{"formula": "β-Ga2O3", "case": "migration of the Ca interstitial, path: the lowest for long-range travel along one line, charge +2", "xc": "DFT (r2SCAN)", "remark": "a rival form or path lies close; not checked against measurements", "activation volume for migration (positive when the barrier increases with pressure) [Å3]": 4.3, "strain derivative of the migration barrier for biaxial strain in the (001) plane (tensile positive) [meV/%]": -189, "strain coefficient of the migration energy under uniaxial tension along [100] [meV/%]": -114}
{"formula": "amorphous phase of In-Ga-Zn-O with 1:3:6 cation stoichiometry", "case": "O atom (neighbours Zn at 1.94 Å (which has 4 O), Zn at 1.95 Å (5 O), Zn at 1.97 Å (4 O), In at 2.08 Å (6 O)), defect-free, quenched sample 2", "xc": "r2SCAN ΔSCF", "remark": "not checked against measurements; a learned potential made the glass", "E_B(O 1s) − ⟨E_B(O 1s, defect-free film)⟩ [eV]": -0.40}
{"formula": "amorphous phase of In-Ga-Zn-O with 3:1:1 cation stoichiometry", "case": "O atom (bonded to 3 In and 1 Zn; 3.31 Å from the defect) at an O vacancy (charge 0; the missing O was bonded to 3 In and 1 Ga; nearest metals In at 1.7 Å, Ga at 1.7 Å, In at 2.6 Å, In at 2.8 Å and In at 3.5 Å)", "xc": "HSE06 on r2SCAN geometries", "remark": "such values missed their lab check; a learned potential made the glass", "¹⁷O quadrupolar coupling constant C_Q [MHz]": 2.80}
{"formula": "mono-H-terminated Si(100)-(2×1) (one H bonded to each dimer atom)", "case": "etch step (*Si)2(*SiH)SiF + HF(g) + HF(g) → (*Si)2SiF2 + *SiH2 + HF(g) (HF breaking the Si-Si dimer bond, with a second HF as the proton's relay), 1.18 nm² cell", "xc": "ωB97M-V//r2SCAN+rVV10 with a CCSD(T) cluster correction", "remark": "r2SCAN+rVV10 missed its lab check on barriers; other bonds change too", "transition-state energy relative to the adsorbed products [eV]": 0.92}